DFT results

According to HSE06 hybrid DFT, the (110) surface of AgCu2PS4 (Pmn21) (ending in AgS over CuS, from the bulk band edges) has an electron affinity (EA) of 3.2 eV.

At the r2SCAN meta-GGA level, the (001) face of AlMg$_4$ (Immm) (Mg termination above Mg and Al) shows a surface energy per unit area of 0.8 J m-2.

At the r²SCAN+rVV10 with HSE06 band edges level, Er-site Zr in MgEr$_2$Se$_4$ (Fd$\bar{3}$m) (remark: further charges may be stable; 4f levels left out) shows an E(0/+1) - E$_{VBM}$ of 1.67 eV and an E$_{CBM}$ - E(0/+1) of 0.51 eV.

At the HSE06 hybrid DFT level, an O–F defect pair (O$_\text{i}$–F$_\text{O}$) in ordered Hf$_{0.5}$Zr$_{0.5}$O$_2$ (Pc) (ordered arrangement of the alloy atoms) (remark: the host may rearrange around F_O–O_i(+1)) shows a binding energy E$_b$ for (F$_\text{O}$-O$_\text{i}$)$^{+1}$ from F$_\text{O}^{+1}$ + O$_\text{i}^{0}$ (positive = bound) of 0.13 eV.

According to DD-RSH-CAM, O vacancy in Bi6MgO8(SO4)2 (C2) (site 2b at 0 0.28 0.5) (remark: further charges may be stable) has an E(0/+2) - E$_{VBM}$ of 3.32 eV and an E$_{CBM}$ - E(0/+2) of 2.04 eV.

According to HSE06 hybrid DFT, C$_{15}$H$_{12}$CoN$_6$O$_3$ (P$\bar{1}$) has a computed E$_g$ (monolayer) of 3.05 eV.

According to r²SCAN+rVV10, a small hole polaron in InBiBa$_2$Se$_5$ (Cmc2$_1$) (remark: no self-trapped carrier was found) has a stabilisation energy of the self-trapped state of 0.00 eV.

According to r2SCAN meta-GGA, the (100) face of Sn$_7$Ir$_3$ (Im$\bar{3}$m) (2 Sn (out of IrSn$_4$) termination above 2 Sn and, on the other side, IrSn$_2$ (out of IrSn$_4$) termination above Ir$_4$Sn$_4$) has a mean E$_{surf}$ of 0.89 J m-2 and a tensile surface stress averaged over both faces and all in-plane directions of 1.4 N/m.

At the r2SCAN meta-GGA level, the (100) face of InCo$_2$Y (Pmma) (Co termination above YCoIn and, on the other side, YCoIn termination above Co) shows a mean E$_{surf}$ of 1.47 J m-2 and a tensile surface stress averaged over both faces and all in-plane directions of 2.1 N/m.

At the r2SCAN meta-GGA level, a random substitutional alloy of Ir$_{0.492}$Co$_{0.508}$ (Fm$\bar{3}$m) shows a volume per atom of 13 Å³/atom.

According to r²SCAN+rVV10, the (11-20) surface of CoSc7I12 (R-3) (ending in I over I, I and Sc) has a tensile surface stress τ averaged over in-plane directions of 0.0 N/m.

At the r²SCAN with HSE06 band edges level, Pm on Na's site in KNaLaNbO5 (P4/nmm) (remark: 4f levels left out) shows an E(+1/+2) - E$_{VBM}$ of 4.16 eV, an E$_{CBM}$ - E(+1/+2) of 0.91 eV, an E(0/+1) - E$_{VBM}$ of 4.51 eV and an E$_{CBM}$ - E(0/+1) of 0.56 eV.

At the DD-RSH-CAM level, a vacant I site in Li$_2$OHI (Pnma) shows an E(0/+1) - E$_{VBM}$ of 5.27 eV, an E$_{CBM}$ - E(0/+1) of 2.07 eV, an E(-1/0) - E$_{VBM}$ of 6.25 eV and an E$_{CBM}$ - E(-1/0) of 1.08 eV.

At the r²SCAN with HSE06 band edges level, Al-site Si in AlZnAsS (R3m) shows an E(0/+1) - E$_{VBM}$ of 2.24 eV and an E$_{CBM}$ - E(0/+1) of 0.03 eV.

At the HSE06 hybrid DFT level, the (011) face of FeSrP$_2$O$_7$ (P2$_1$/c) (Sr termination above a half-occupied layer of O, Fe and O, from the bulk band edges) shows an electron affinity (EA) of 0.4 eV.

At the HSE06 hybrid DFT level, O on P's site next to Te on P's site in zinc-blende GaP (F-43m) shows a binding energy E$_b$ for p-type limit, E$_F$ = E$_v$ (positive = bound) of -0.16 eV.

According to r2SCAN meta-GGA, a random alloy of Fe0.25Mn0.75Pt (P4/mmm) (remark: One of its two starts of the spins gave no result, and may have been far lower, so its energies are only upper limits) has an E$_{mix}$ of 90.6 meV per atom, a regular solution parameter Ω of 0.966 eV per shared site, a net spin magnetic moment per atom of 2.15 μ_B/atom, a crystal density of 14.07 g/cm3 and a departure of the cell volume from Vegard's law (positive if larger) of 1.8 %.

According to HSE06 hybrid DFT, the (001) face of Nb$_2$MgO$_6$ (P4$_2$/mnm) (a half-occupied layer of MgO$_2$ termination above NbO$_2$, from the bulk band edges) has an electron affinity (EA) of 3.0 eV.

According to r²SCAN with HSE06 band edges, Zn vacancy in Mg2ZnO3 (P-3m1) has an E(-2/-1) - E$_{VBM}$ of 1.13 eV and an E$_{CBM}$ - E(-2/-1) of 3.84 eV.

At the r²SCAN+rVV10 with HSE06 band edges level, S-site F in PdGeSeS$_2$ (C2/m) (4i site, fractional coordinates 0.13, 0, 0.96, growth regime where this defect forms most readily) shows a formation energy (E$_F$ = E$_g$/2) of 1.36 eV.

At the r²SCAN with HSE06 band edges level, a vacant Nd site in Ruddlesden–Popper Ti$_2$Nd$_2$O$_5$S$_2$ (remark: further charges may be stable; 4f levels left out) shows an E(-3/+1) - E$_{VBM}$ of 0.85 eV and an E$_{CBM}$ - E(-3/+1) of 1.18 eV.

At the r²SCAN with HSE06 band edges level, Al vacancy in Al2AsP (P-4m2) (remark: further charges may be stable) shows an E(+1/+3) - E$_{VBM}$ of 0.58 eV, an E$_{CBM}$ - E(+1/+3) of 1.34 eV, an E(-1/+1) - E$_{VBM}$ of 0.93 eV and an E$_{CBM}$ - E(-1/+1) of 0.99 eV.

According to r²SCAN with HSE06 band edges, a vacant La site in rhombohedral GaLaO$_3$ (remark: further charges may be stable) has a 0–0 transition energy for electron capture starting from charge state -2 of 4.12 eV, a structural relaxation energy after a defect of charge -2 captures an electron of 1.11 eV, an average phonon energy ⟨ħω⟩ for electron trapping at a defect of charge -2 of 51 meV, a lower limit of the Huang-Rhys parameter for electron capture at q = -2 of 21.6, a classical electron capture barrier for charge state -2 of 2.05 eV and a peak emission energy E$_{em}$ for electron capture at charge -2 (if radiative) of 3.01 eV.

At the RPA+ on r²SCAN's orbitals level, H diffusing interstitially in bulk 2H-WS$_2$ (q=-1) (remark: r2SCAN's barrier changed by -0.10 eV from the smaller supercell to the larger, so it may not be converged in the cell's size; this method missed its lab check) shows a barrier height for (0 0 1) in-plane migration of 0.47 eV.

According to r²SCAN with HSE06 band edges, Ca-site La in ZrY$_2$CaO$_6$ (R3) has a PL band width W(300 K) for hole capture by the 0 state of 0.64 eV.

According to r²SCAN+rVV10 with HSE06 band edges, Te-site Cl in CdTe (growth conditions most conducive to defect formation) (remark: further charges may be stable) has a formation energy (E$_F$ = E$_g$/2) of 0.51 eV.

According to r2SCAN meta-GGA, the (110) face of ordered GeSe$_{0.75}$S$_{0.25}$ (Pmn2$_1$) (Se termination above Ge) has an outward displacement of the outermost Se atoms relative to the slab centre of -0.01 Å.

According to r2SCAN meta-GGA, the (010) face of TbAsSe (Pnma) (TbAsSe termination above TbAsSe) has a workfunction of 4.8 eV.

At the r2SCAN meta-GGA level, the (21-32) surface of Ca2MgO3 (P-3m1) (ending in Ca2MgO3 over Ca2MgO3) shows a surface energy per unit area of 1.2 J m-2.

According to r2SCAN meta-GGA, the (001) surface of ZnMnScS4 (Imma) (ending in Zn over 2 S) has a workfunction of 5.6 eV.

According to r²SCAN with HSE06 band edges, O-site N in O-form P$_2$O$_5$ (16b site (0.07, 0.36, 0.47)) (remark: further charges may be stable) has an E(-1/0) - E$_{VBM}$ of 2.67 eV and an E$_{CBM}$ - E(-1/0) of 4.95 eV.

According to r2SCAN meta-GGA, a random alloy of Nb0.75Y0.25B2 (P6/mmm) has a volume per atom of 10 Å³/atom.